Computed values

We ran r2SCAN+rVV10 on the reaction AlH3(NMe3) → AlH3* + NMe3* (AlH3(NMe3) = trihydrido(trimethylamine)aluminium) on bare Cu(111) (0.88 nm² cell) (remark: the saddle may be that of another motion) and found that its d$_{TS}$(Al–N) of the bond cleaved in the reaction is 3.49 angstrom and its lower bound on the imaginary frequency of the transition state is 62 cm-1.